Simulation summary

| Formula | Space group | System | Method | Remark | Effective phonon energy ħΩ in charge state +2, along the +2/+1 configuration coordinate [meV] | Huang–Rhys S of the final charge state +1 after a vertical transition at the geometry of charge state +2 | Effective phonon energy ħΩ in charge state +1, along the +2/+1 configuration coordinate [meV] | Photoluminescence linewidth at 0 K for recombination of a conduction-band electron with the defect in charge state +2 [eV] |
|---|---|---|---|---|---|---|---|---|
| HfSiO4 (hafnium silicate) | I41/amd | manganese substituting for hafnium, net spin 5 μB at charge +2 and 4 μB at charge +1 | DD-r2SCAN | the spin is unsure; one vibration describes it poorly; such values missed their lab check | 25 | 51 | 33 | 0.56 |